First-principles data

| formula | symmetry | method | result |
|---|---|---|---|
| YbZr(PO4)2 | No. 5 | r2SCAN meta-GGA | magnitude of the Yb spin magnetic moment with spin-orbit coupling 0.21 Bohr magnetons; magnitude of the Zr spin magnetic moment with spin-orbit coupling 0.16 Bohr magnetons; total spin magnetic moment with spin-orbit coupling 0.33 μB per formula unit |
| TaVO4 | No. 14 | r²SCAN+U | magnitude of the V spin magnetic moment with spin-orbit coupling 1.56 Bohr magnetons |
| CmTiO3Cl | No. 12 | r2SCAN meta-GGA | magnitude of the Cm spin magnetic moment with spin-orbit coupling 6.08 Bohr magnetons |
| KCdNpCl6 | No. 163 | r²SCAN+U | magnitude of the Np spin magnetic moment with spin-orbit coupling 3.58 Bohr magnetons; total spin magnetic moment with spin-orbit coupling 3.88 μB per formula unit |
| Tl3La2CeS6 | No. 12 | r²SCAN+rVV10 | magnitude of the Ce spin magnetic moment with spin-orbit coupling 0.98 Bohr magnetons; total spin magnetic moment with spin-orbit coupling 0.99 μB per formula unit |
| Hf5CoZn4 | P4/mmm | r2SCAN meta-GGA | magnitude of the Co spin magnetic moment with spin-orbit coupling 1.58 Bohr magnetons; total spin magnetic moment with spin-orbit coupling 1.40 μB per formula unit |
| TaMn2FeC | No. 123 | r2SCAN meta-GGA | magnitude of the Ta spin magnetic moment with spin-orbit coupling 0.16 Bohr magnetons; magnitude of the Mn spin magnetic moment with spin-orbit coupling 1.07 Bohr magnetons; magnitude of the Fe spin magnetic moment with spin-orbit coupling 1.74 Bohr magnetons; total spin magnetic moment with spin-orbit coupling 0.28 μB per formula unit |
| Hf6FeSb2 | No. 189 | r2SCAN meta-GGA | magnitude of the Fe spin magnetic moment with spin-orbit coupling 1.59 Bohr magnetons |
| BaPtIrO6 | No. 149 | r2SCAN meta-GGA | magnitude of the Ir spin magnetic moment with spin-orbit coupling 0.88 Bohr magnetons; magnitude of the O spin magnetic moment with spin-orbit coupling 0.18 Bohr magnetons |
| Li2NpSnBr8 | P-1 | r²SCAN+U | magnitude of the Np spin magnetic moment with spin-orbit coupling 2.84 Bohr magnetons; total spin magnetic moment with spin-orbit coupling 2.88 μB per formula unit |
| NiPt | No. 187 | r2SCAN meta-GGA | magnitude of the Ni spin magnetic moment with spin-orbit coupling 0.93 Bohr magnetons; magnitude of the Pt spin magnetic moment with spin-orbit coupling 0.30 Bohr magnetons; total spin magnetic moment with spin-orbit coupling 1.15 μB per formula unit |
| Ra6NpO8 | No. 225 | r2SCAN meta-GGA | magnitude of the Np spin magnetic moment with spin-orbit coupling 1.90 Bohr magnetons; total spin magnetic moment with spin-orbit coupling 2.67 μB per formula unit |
| Ti2FeSb | No. 11 | r2SCAN meta-GGA | magnitude of the Fe spin magnetic moment with spin-orbit coupling 2.31 Bohr magnetons |
| RbCuHgF6 | No. 74 | r2SCAN meta-GGA | magnitude of the Cu spin magnetic moment with spin-orbit coupling 1.16 Bohr magnetons |
| K2UNp2Se6 | No. 12 | r²SCAN+rVV10 | magnitude of the U spin magnetic moment with spin-orbit coupling 1.92 Bohr magnetons; magnitude of the Np spin magnetic moment with spin-orbit coupling 3.51 Bohr magnetons |
| YFeTeO6 | No. 163 | r²SCAN+U | magnitude of the Fe spin magnetic moment with spin-orbit coupling 4.02 Bohr magnetons |
| Rb4Sc3USe8 | No. 166 | r²SCAN+rVV10 | magnitude of the U spin magnetic moment with spin-orbit coupling 2.39 Bohr magnetons; total spin magnetic moment with spin-orbit coupling 2.86 μB per formula unit |
| FrMnAlF6 | Imma | r²SCAN+U | magnitude of the Mn spin magnetic moment with spin-orbit coupling 4.23 Bohr magnetons |
| C8H24Cl6N2Re | No. 225 | r²SCAN+rVV10 | magnitude of the Re spin magnetic moment with spin-orbit coupling 1.79 Bohr magnetons; total spin magnetic moment with spin-orbit coupling 2.94 μB per formula unit |
| Al2TiI4Br4 | C2/m | r²SCAN+U+rVV10 | magnitude of the Ti spin magnetic moment with spin-orbit coupling 1.63 Bohr magnetons |
| CsK2UF8 | No. 139 | r²SCAN+U | magnitude of the U spin magnetic moment with spin-orbit coupling 0.77 Bohr magnetons; total spin magnetic moment with spin-orbit coupling 0.90 μB per formula unit |
| Cs4Sc3PaSe8 | No. 166 | r²SCAN+rVV10 | magnitude of the Pa spin magnetic moment with spin-orbit coupling 0.94 Bohr magnetons |
| BaAuO2 | No. 194 | r2SCAN meta-GGA | magnitude of the Au spin magnetic moment with spin-orbit coupling 0.26 Bohr magnetons; magnitude of the O spin magnetic moment with spin-orbit coupling 0.30 Bohr magnetons; total spin magnetic moment with spin-orbit coupling 0.97 μB per formula unit |
| BaCoTeO5 | No. 15 | r²SCAN+U | magnitude of the Co spin magnetic moment with spin-orbit coupling 2.50 Bohr magnetons |
| FrLiAm2O4 | Cmcm | r2SCAN meta-GGA | magnitude of the Am spin magnetic moment with spin-orbit coupling 5.18 Bohr magnetons; total spin magnetic moment with spin-orbit coupling 11.67 μB per formula unit |
| MnTeO4 | No. 14 | r²SCAN+U | magnitude of the Mn spin magnetic moment with spin-orbit coupling 4.21 Bohr magnetons |
| KPuO4 | No. 15 | r²SCAN+U | magnitude of the Pu spin magnetic moment with spin-orbit coupling 0.92 Bohr magnetons |
| Ba3CoSn2O9 | No. 164 | r²SCAN+U | magnitude of the Co spin magnetic moment with spin-orbit coupling 3.20 Bohr magnetons |
| Na2Yb2B2TeO10 | No. 14 | r2SCAN meta-GGA | magnitude of the Yb spin magnetic moment with spin-orbit coupling 0.87 Bohr magnetons |
| Ti5MnSn3 | No. 193 | r2SCAN meta-GGA | magnitude of the Mn spin magnetic moment with spin-orbit coupling 2.02 Bohr magnetons |
| RaN2 | No. 15 | r2SCAN meta-GGA | magnitude of the N spin magnetic moment with spin-orbit coupling 0.20 Bohr magnetons |
| U(C2O4)2·2H2O | No. 15 | r²SCAN+rVV10 | magnitude of the U spin magnetic moment with spin-orbit coupling 1.64 Bohr magnetons; total spin magnetic moment with spin-orbit coupling 1.89 μB per formula unit |